First-principles data

rev-vdW-DF2 run on Al(CH₃)₂BrCl* + TiBr₃* → Ti(CH₃)Br₃* + Al(CH₃)BrCl* on Al₃Ti(110) (Al termination) (remark: this method puts whole depositions too far uphill; the program warned about an electronic state) finished: reaction energy (each species adsorbed separately) = -0.60 eV
ωB97X-D3(BJ) run on gaseous GaF3(C2H4)⁺, doublet, in loosely held pieces, cation of: (ethylene)trifluorogallium finished: Hirshfeld charge on the Ga atom = 0.91 e, least positive Hirshfeld charge on one F atom = -0.23 e, most positive Hirshfeld charge on one F atom = -0.21 e, Hirshfeld spin population on the Ga atom = 0.01, lowest Hirshfeld spin population on one F atom = 0.00, highest Hirshfeld spin population on one F atom = 0.06
transition-state theory on r2SCAN+rVV10 run on bare ruthenium(0001), reaction Ru(C6H6)(chd) → C12H13Ru* + H* (by C-H scission; Ru(C6H6)(chd) = (benzene)(1,3-cyclohexadiene)ruthenium) at a full inhibitor layer of bis(dimethylamino)dimethylsilane (bound by SiMe2(NMe2)2 → SiC6H17N2* + ½ H2; 1.9 per nm²), 1.57 nm² cell, gas at 10 Pa (remark: not checked against measurements; an unconfirmed saddle; assumes that the H is carried off; the inhibitors move aside, over an unknown barrier; with estimated vibrations) finished: log10 of the net rate per site in s⁻¹, ignoring competing reactions (150 °C) = -0.9, log10 of the net rate per site in s⁻¹, ignoring competing reactions (250 °C) = -1.0, log10 of the net rate per site in s⁻¹, ignoring competing reactions (350 °C) = -1.0
r2SCAN-D4//ωB97X-D3(BJ) run on gas-phase oxidative addition of CH₄ to RhCl(PF₃) to form RhH(CH₃)Cl(PF₃) (remark: the same calculation in ωB97M-V missed its lab check on transition metals' reaction enthalpies) finished: reaction enthalpy at 298 K = -91.3 kJ/mol
r2SCAN+rVV10 run on rutile TiO2 with 2 Zr for Ti in 8 formula units, one quasi-random cell, stress-free, space group P1 (remark: not checked against measurements) finished: mean bond length of Ti = 1.957 Å, shortest bond of Ti = 1.881 Å, effective coordination number of Ti = 5.8, largest displacement of Ti from its ideal site = 0.14 Å, mean bond length of Zr = 2.076 Å, shortest bond of Zr = 2.038 Å
PBE0-D3(BJ)//ωB97X-D3(BJ) run on gas-phase dissociative ionization e⁻ + Rh(MeCp)(C2H4)2 → Rh(MeCp)(C2H4) + C2H4⁺ + 2 e⁻ (remark: not checked against measurements) finished: thermochemical threshold energy at 0 K = 11.91 eV
r2SCAN molecular dynamics run on fluorinated monoclinic HfO2(-111), with 18.3 F per nm², one impact of a neutral 25 eV H atom, incident along the normal, on a line that passes 1.14 Å from F 1.0 Å above the top and 1.30 Å from Hf 0.5 Å below the top, slab at 0 K (remark: not checked against measurements; the slab is thin for this impact; one trajectory, not a mean) finished: number of the slab's bonds left broken = 0.00
r2SCAN-D4//ωB97X-D3(BJ) run on reaction HfCl₃(O₂CH)(g) + e⁻ → HfCl₂(O₂CH)(g) + Cl⁻(g) (remark: not checked against measurements) finished: thermochemical threshold energy at 0 K = 1.63 eV
scalar-relativistic PBE0 run on pair of neutral F and Cr atoms in vacuum, lowest electronic state found, relative to the separate atoms (remark: not checked against measurements) finished: interaction energy (0.4 Å apart) = 915.7 eV, interaction energy (0.45 Å apart) = 652.6 eV, interaction energy (0.5 Å apart) = 462.9 eV, interaction energy (0.6 Å apart) = 241.2 eV, interaction energy (0.7 Å apart) = 133.6 eV, interaction energy (0.8 Å apart) = 78.67 eV
scalar-relativistic PBE0 run on pair of neutral Ne and Ta atoms in vacuum, lowest electronic state found, relative to the separate atoms (remark: not checked against measurements; lacks spin-orbit coupling, which matters here) finished: interaction energy (0.8 Å apart) = 193.1 eV, interaction energy (0.9 Å apart) = 119.5 eV, interaction energy (1 Å apart) = 76.22 eV, interaction energy (1.1 Å apart) = 49.28 eV, interaction energy (1.2 Å apart) = 32.03 eV, interaction energy (1.3 Å apart) = 20.88 eV
HISS run on missing O atom near the interface of amorphous HfO₂ with amorphous InGa₃Zn₂O₈, 2.0 Å into the amorphous HfO2 from interface 1, total charge +2, reaction: H in the O vacancy + H on a nearby anion → the vacancy + H2 (remark: one path at one site in one model; not checked against measurements) finished: forward barrier = 0.90 eV, reverse barrier = 0.69 eV, reaction energy (final less initial state) = 0.21 eV
binary-encounter-Bethe (BEB) theory on Hartree-Fock orbitals with an ωB97M-V threshold run on gaseous GeF4(PMe3), name: tetrafluoro(trimethylphosphine)germanium (remark: not checked against measurements) finished: electron-impact ionization rate coefficient (Maxwellian electrons, kT = 2 eV) = 1.2e-16 m³/s, electron-impact ionization rate coefficient (Maxwellian electrons, kT = 3 eV) = 1.3e-15 m³/s, electron-impact ionization rate coefficient (Maxwellian electrons, kT = 5 eV) = 1.2e-14 m³/s, electron-impact ionization rate coefficient (Maxwellian electrons, kT = 10 eV) = 8.1e-14 m³/s
harmonic transition-state theory on rev-vdW-DF2 run on HCOOH* + F* → HCOO* + HF* on Mo(110) predosed to 7.1 F per nm², 1.12 nm² cell (remark: this method missed its lab check on clean surfaces' barriers; the layer rearranges into a higher form than its reference, and a lower one may exist; an adsorbed state may be short-lived) finished: log10 of the backward rate constant in s⁻¹ (300 °C, per site at unit coverages) = 12.4
ωB97X-D3(BJ) run on gaseous NiF3⁻, triplet, anion of: nickel trifluoride finished: harmonic wavenumber (mode 1 of 6 in ascending order) = 129 cm-1, harmonic wavenumber (mode 2 of 6 in ascending order) = 134 cm-1, harmonic wavenumber (mode 3 of 6 in ascending order) = 190 cm-1, harmonic wavenumber (mode 4 of 6 in ascending order) = 503 cm-1, harmonic wavenumber (mode 5 of 6 in ascending order) = 548 cm-1, harmonic wavenumber (mode 6 of 6 in ascending order) = 550 cm-1
rev-vdW-DF2 run on reaction AlI* → Al* + I* on Al/Ni-terminated NiAl(110) precovered with 10.7 O per nm², 0.94 nm² cell (remark: this method puts whole depositions too far uphill; the surface itself rearranges) finished: reaction energy (each species adsorbed separately) = 0.84 eV
B3LYP-D4/C-PCM run on third transition state in the aqueous cleavage of the Si-O bond of Si(OH)3-OSi(OH)3 (a cluster model of SiO2) by HF with H3O⁺, 3 further explicit waters, etchant at 1 mol/L, its parts already together, associative path; at this point: H transfer finished: Si-O distance (bond to the leaving group) = 1.868 Å, magnitude of the imaginary frequency = 525 cm-1
PBEsol on rescaled r2SCAN geometries run on hexagonal tantalum mononitride in P-6m2, hexagonal, free-standing 0.61 nm diameter [2-1-10] nanowire, 8 atoms per repeat, as Ta4N4, 300 K, current along the wire (remark: not checked against measurements) finished: ballistic conductance = 3.12 G₀, ballistic conductance per cross-sectional area = 0.831 ×10¹⁵ S/m², ratio to the bulk's ballistic conductance per area = 17.9, ratio to the bulk's conductivity (at the same constant relaxation time) = 17.9, share of the ballistic conductance in the better-conducting spin channel = 50 %
HISS + transition-state theory with a kT/h prefactor run on threefold-coordinated C atom (Si_3≡C•) near the interface of SiO₂ on polar 4H-SiC faces, 0.8 Å into the 4H-SiC from interface 2, the C face, (000-1), of 4H-SiC against SiO2, total charge 0, reaction: C-H + H′2 → C-H′ + HH′ (remark: one path at one site in one model; the same calculation in HSE06 missed its lab check) finished: log10 of the zero-point-corrected forward rate per second (at 125 °C) = -35.2, log10 of the zero-point-corrected forward rate per second (at 400 °C) = -15.3, log10 of the zero-point-corrected reverse rate per second (at 125 °C) = -35.2, log10 of the zero-point-corrected reverse rate per second (at 400 °C) = -15.3
ωB97M-V//ωB97X-D3(BJ) run on gas-phase dissociative ionization e⁻ + AcOtBu → OtBu⁺ (rearranged) + CH3CO + 2 e⁻, parent molecule: tert-butyl acetate finished: thermochemical threshold energy at 0 K = 10.02 eV
r2SCAN ΔSCF on r2SCAN+rVV10 geometries run on amorphous InGaZnO₄ bearing 6.9 OH groups per square nanometer, surface Ga atom (bonded to 4 O, and to Cl of the adsorbate; 2.0 Å below the adsorbate-free surface's top heavy atom) beside reacted SiCl4 (split into Cl3Si (on O) and Cl (on Ga)), coverage 0.86 per nm² (remark: its lab check passed, but had no case like this; one small patch, and a learned potential made the glass; the surface is metastable, as it has a lower form; other products may be lower) finished: core-level Ga 2p3/2 binding-energy shift (relative to the substrate's own line) = 0.25 eV, initial-state part of the Ga 2p3/2 shift (relative to the substrate's own line) = 0.00 eV, final-state (screening) part of the Ga 2p3/2 shift (relative to the substrate's own line) = 0.25 eV
r2SCAN-D4//ωB97X-D3(BJ) run on the gas-phase dissociation Mn(MeCp)(CO)3 → Mn(MeCp)(CO)2 + CO (remark: not checked against measurements; the double hybrid and the other functionals disagree; a ground state's spin is unsure) finished: bond dissociation energy at 0 K = 2.45 eV
optB88-vdW//r2SCAN+rVV10 run on bare tungsten(110), reaction butanal → C4H7O* + H* (by C-H scission), 1.13 nm² cell (remark: not checked against measurements) finished: reaction energy (from the separated reactants to the adsorbed products, with the surface annealed) = -2.55 eV
DFT-HSE06 run on quartz (silicon dioxide) in P3₂21, trigonal, Fe interstitial defect, net spin 4 μB at charge +2 and 3 μB at charge +1 finished: transition level above valence band (+2/+1) = 3.70 eV, transition level below conduction band (+2/+1) = 4.12 eV
DFT-PBEsol run on Ru_3 on clean tetragonal W₂N(001) (β-Mo₂N structure), lowest form found, unreacted with the surface (remark: the same calculation in r2SCAN+rVV10 missed its lab check; rests on an intact structure that is metastable against reacting with the surface; the surface is metastable, as it has a lower form) finished: binding energy per atom against isolated adatoms (positive if bound) = 0.10 eV, energy to detach one atom as an isolated adatom = 0.59 eV, energy per atom relative to the bulk metal = 1.05 eV, binding energy per atom against free atoms (positive if bound) = 6.72 eV